First-principles data

Within r2SCAN, AlScZr (P63/mmc) is found to have an enthalpy of formation of -0.4 eV/atom. Within r2SCAN, Mg2Pd5Pb (P4/mmm) is found to have an enthalpy of formation of -0.5 eV/atom. Within r2SCAN+rVV10, NaLi2AlAs2 (I-42d) is found to have an enthalpy of formation of -0.7 eV/atom. BiLi2S6Ta3 (C2/m) was studied in optB86b-vdW, where its enthalpy of formation equals -1.1 eV/atom. AsSc2Te (P63/mmc) was studied in r2SCAN, where its enthalpy of formation equals -1.5 eV/atom. Within r2SCAN+rVV10, HgPt2Te2 (R-3m) is found to have an enthalpy of formation of -0.2 eV/atom. Within PBEsol, BaCuSi (P-6m2) is found to have an enthalpy of formation of -0.3 eV/atom. Within r2SCAN, KNO2 (Imm2) is found to have an enthalpy of formation of -1.0 eV/atom. In experiments on KNO2 (orthorhombic), the formation enthalpy is -369.82 kJ/mol (298.15 K).